First-principles data

Compound & Space group & System & Theory & Remark & E_form [eV] \\
\hline
ZnGaNO & Pmc21, #26 & neutral Ga-on-Zn antisite defect, 32-atom cell, chemical potentials of the pure elements & PBEsol & - & 0.31 \\
HfTiSnS6 & - & neutral Ti-on-Hf antisite defect in a sheet, 36-atom cell, chemical potentials of the pure elements & SG4 & doubtful: it includes the strain energy of another functional's geometry & 0.93 \\
GaAl7As4Sb4 & R3, #146 & neutral Al-on-Sb antisite defect (next to 4 Al), 32-atom cell, chemical potentials of the pure elements & HSE06 & doubtful: it includes the strain energy of another functional's geometry & 2.19 \\
HgSnSe & Cmme, #67 & neutral Sn monovacancy, 24-atom cell, chemical potentials of the pure elements & LDA & - & 1.18 \\
Pd9AgBi2 & P4/mmm, #123 & neutral Pd-on-Bi antisite defect, 24-atom cell, chemical potentials of the pure elements & r2SCAN-L & doubtful: it includes the strain energy of another functional's geometry & 0.85 \\
Sr3LaPd4 & P4/mmm, #123 & neutral Sr self-interstitial, 32-atom cell, chemical potentials of the pure elements & PET-OMAD-S (machine-learned potential) & - & 2.86 \\
TaWCN & P-6m2, #187 & neutral Ta monovacancy, 32-atom cell, chemical potentials of the pure elements & HSE06 & doubtful: it includes the strain energy of another functional's geometry & 4.42 \\
V2W & I4/mmm, #139 & neutral O in an interstitial position, V-rich limit, 27-atom supercell & r2SCAN+D3(BJ)-ATM & - & -3.01 \\